Computed values

bare Mo(110), tricarbonyl(trimethylenemethane)ruthenium adsorbed on a full inhibitor layer of butanethiol (bound by BuSH → C4H9S* + ½ H2; 5.9 per nm²), less one molecule per cell,, 1.54 nm² cell, gas at 10 Pa by transition-state theory on r²SCAN+rVV10 (remark: not checked against measurements; with estimated vibrations) => log10 θ_mol,eq (fractional, non-reactive) at 250 °C -11.2